First-principles data

LaHf<sub>2</sub>Ir<sub>2</sub>(100) surface in I4/mmm, 8.9 Å film by PET-OMAD-S (machine-learned potential) => γ<sub>surf</sub> 1.55 J/m2
TiAuAl(110) surface in I4mm, 4.1 Å film by rVV10+SOC (remark: doubtful: it includes the strain energy of another functional's geometry) => γ<sub>surf</sub> 1.53 J/m2
Cs<sub>3</sub>Cl<sub>2</sub>Br(10-10) surface in P-3m1, 12.8 Å film by HISS (remark: doubtful: it includes the strain energy of another functional's geometry) => γ<sub>surf</sub> 0.27 J/m2
CdF<sub>2</sub>(110) surface in P4<sub>2</sub>/mnm, 7.2 Å film by BEEF-vdW (remark: doubtful: it includes the strain energy of another functional's geometry) => γ<sub>surf</sub> 0.42 J/m2
Bi<sub>3</sub>AsSe<sub>3</sub>(010) surface in P2<sub>1</sub>/m, 8.4 Å film by hybrid DFT (HSE06) => γ<sub>surf</sub> 0.24 J/m2
CaY<sub>4</sub>Rh<sub>5</sub>(101) surface in P4/mmm, 10.0 Å film by DFT (r2SCAN) => γ<sub>surf</sub> 1.78 J/m2
Ca<sub>4</sub>Pt<sub>3</sub>Ag(10-10) surface in R-3m, 4.3 Å film by MACE-MPA-0 (machine-learned potential) => γ<sub>surf</sub> 0.73 J/m2
orthorhombic perovskite ScAlO<sub>3</sub>(100) surface, 7.8 Å film by DFT-LDA (remark: doubtful: it includes the strain energy of another functional's geometry) => γ<sub>surf</sub> 2.03 J/m2
TiBi<sub>2</sub>(101) surface in I4/mcm, 4.5 Å film by hybrid DFT (HSE06) (remark: doubtful: it includes the strain energy of another functional's geometry) => γ<sub>surf</sub> 0.60 J/m2
Ba<sub>4</sub>Sr<sub>3</sub>Ca<sub>2</sub>(010) surface in C2/m, 6.7 Å film by PET-OMAD-S (machine-learned potential) => γ<sub>surf</sub> 0.26 J/m2
GaAlNAs in Pmn21, (110) surface, 12.6 Å film by PBEsol+D3(BJ) (remark: doubtful: it includes the strain energy of another functional's geometry) => γ<sub>surf</sub> 1.31 J/m2
MnCoSn<sub>4</sub>(100) surface in I422, 9.6 Å film by MACE-MPA-0 (machine-learned potential) => γ<sub>surf</sub> 0.73 J/m2